Simulation summary

| compound | symmetry | system | method | energy relative to the unstrained cell [meV/atom] | mean in-plane stress, positive in tension [GPa] |
|---|---|---|---|---|---|
| Ba2ZrTiO6 | P4/mmm | +2.4% biaxial strain in the (001) plane | r2SCAN+SOC | 16.43 | 7.573 |